Computed values

GaN (P63mc), Li on Ga's site at the threading screw (c-type) dislocation, Burgers vector [0001], line along [0001], lowest core structure found, one defect per 10.4 Å of line; r²SCAN; nearest-neighbor distance of Li in bulk, q = -2: 2.04 Å; Löwdin partial charge of Li in the bulk for the -2 charge state: 0.78 e
SiC (P63mc), interstitial Li at the Si core of the basal 30° Shockley partial, 4H polytype, Burgers vector 1/3⟨1-100⟩, line along ⟨11-20⟩, glide plane (0001), core structure: glide set, with its core atoms paired along the line, one defect per 12.3 Å of line; r²SCAN; shortest bond length of Li at the dislocation core in the +1 charge state: 2.04 Å; Löwdin charge on Li at the dislocation core in charge state +1: 0.79 e; core-centre distance of the minimum-energy site, charge +1: 0.8 Å; excess Voronoi cell volume in the defect-free core at its preferred segregation site (charge state +1): 5.3 %